Computed values

reconstructed, initially unterminated m-HfO2(001) with 2 F substituting for each O (0.9 per nm²), recoil ejection of HfF from the surface, HfF (bridging ligands included) given a 23.85 eV kick normal to and out of the surface, 6 Hf-O and 1 F-Hf bonds to the surface, Hf lying 1.42 Å below the top atom, 1.06 nm² lateral cell, 0 K, one MD run
functional: r2SCAN molecular dynamics
gain in potential energy (at 10.56 fs): 2.19 eV
gain in potential energy (at 22.54 fs): 4.19 eV
gain in potential energy (at 35.19 fs): 5.68 eV
gain in potential energy (at 48.82 fs): 8.92 eV
gain in potential energy (at 64.29 fs): 11.10 eV
gain in potential energy (at 80.13 fs): 12.46 eV

H-terminated Si(111) (initially one H per surface Si) with 5.2 H atoms per nm² replaced by I, recoil ejection of SiI from the surface, 29.17 eV of recoil energy imparted along the outward normal to the entire SiI moiety, attached via 3 Si–Si bonds with its Si lying 2.45 Å beneath the topmost atom, 1.15 nm² simulation cell, 0 K, single run
functional: r2SCAN molecular dynamics
gain in potential energy (at 8.77 fs): 0.82 eV
gain in potential energy (at 17.8 fs): 2.52 eV
gain in potential energy (at 26.93 fs): 4.05 eV
gain in potential energy (at 36.19 fs): 5.11 eV
gain in potential energy (at 45.59 fs): 5.90 eV
gain in potential energy (at 55.16 fs): 6.67 eV